Computed values

| crystal | symmetry | system | method | remark | lowest principal value of the elastic dipole (positive if it expands the crystal) (charge 0) [eV] | middle principal value of the elastic dipole (positive if it expands the crystal) (charge 0) [eV] | highest principal value of the elastic dipole (positive if it expands the crystal) (charge 0) [eV] |
|---|---|---|---|---|---|---|---|
| α-Al2O3 | R-3c | Cl on O's site next to Mg on Al's site, in its lowest form at each charge | DD-r²SCAN | not checked against measurements | 17.5 | 26.2 | 33.8 |